| formula | system | method | remark | distance between the attacked Hf and the leaving N [Å] | d(Hf–O) between the attacked atom and the O from the molecule [Å] | distance between the attacking molecule's oxygen and the transferring hydrogen [Å] | separation between the departing nitrogen and the hydrogen being transferred [Å] |
|---|---|---|---|---|---|---|---|
| glassy Hf2Si2O5N2 | reaction Hf-N + H2O → Hf-OH + H-N of one molecule with one Hf-N bond, at one 2.12 Å bond picked as typical, with the attacked Hf bonded to 3 O and 2 N, and the leaving N to 1 Si and 2 Hf at angles of 99° and 135° to the bond, in the product | r²SCAN+rVV10 | a learned potential made the glass; other bonds change too; the attacked bond doesn't fully break | 2.34 | 2.14 | 3.51 | 1.03 |